Computed values

| Formula | Space group | Case | Method | Volume per atom [Å^3/atom] |
|---|---|---|---|---|
| Mg2YAsO6 | R3 | R3 order with 23% unlike pairs | DFT-r2SCAN | 10.6 |